Calculated properties

CuPt-ordered InAs0.5Sb0.5, under 4 GPa | rMS-RPBEl | mean atomic volume: 30.1 Å³/atom
TaRh (Pmma) | N12 | mean atomic volume: 15.5 Å³/atom
tetragonal Ta8Sb (I4/mmm) | HSE | mean atomic volume: 18.4 Å³/atom
rhombohedral In3Ga4P4As3 (R3m) | HSE | mean atomic volume: 23.7 Å³/atom
orthorhombic TiRuAl (Amm2), under uniaxial strain of +1.5% in the [001] direction | GGA-PBEsol | mean atomic volume: 15.2 Å³/atom
Pd2Pt2Ni3 (Cmmm) | GGA-PBEsol | mean atomic volume: 13.4 Å³/atom
tetragonal In4GeSb2Te (I-42m) | DFT-LDA | mean atomic volume: 32.7 Å³/atom
Al8NAs4Sb3 (R3m) | GGA-PBEsol | mean atomic volume: 23.6 Å³/atom
tetragonal barium copper sulfur fluoride (P4/nmm) | PET-OMAD-S (machine-learned potential) | mean atomic volume: 18.4 Å³/atom
cubic Ag7Ge (Fm-3m) | r²SCAN | mean atomic volume: 17.3 Å³/atom
trigonal Ga4Al2As3Sb3 (P3m1) | r²SCAN+D3(BJ) | mean atomic volume: 25.5 Å³/atom
monoclinic HfZrTiNi4As3P (Pm), +2% isotropic strain within the (001) plane | r²SCAN | mean atomic volume: 15.4 Å³/atom